First-principles data

formula	theory	self-localisation energy [eV]	hopping barrier [eV]	optical ionisation energy [eV]
hole in corundum-structured Ga₂O₃ under strains of +0.7% and 0%	PBEsol+U	1.10	0.518	2.86